Calculated properties

We ran PBEsol on a V_Sn (q = 0) center in Au3In4Sn2 (P-3m1) (36-atom host supercell) and found that its near-Fermi-level density of states (DOS, window half-width ≈ 0.4 eV) is 0.369 states/eV per atom.
We ran PET-OMAD-S (machine-learned potential) on a (11-20)-oriented YScPd2Ga2 surface (P-3m1) (t_film = 6.6 Å) and found that its E_surf is 1.52 J m⁻².
When a Ge_Al center in In2AlAs3 (Cm) (1 of 5 replaced) is calculated with LDA (remark: doubtful: it includes the strain energy of another functional's geometry), the substitutional energy is 1.36 eV.
We ran HSE06+D3(BJ) on a sheet of TaW2S3Se3 (Cm) (3 layers) (remark: doubtful) and found that its E_vac − EF is 5.41 eV.